Calculated properties

At the rev-vdW-DF2 level, S2Se2Te2W3 (space group P3m1) (pressure: 1.5 GPa) shows a V/N of 21 Å3/atom. According to rVV10, C9H7Sb3 (space group P-1) has a V/N of 13 Å3/atom.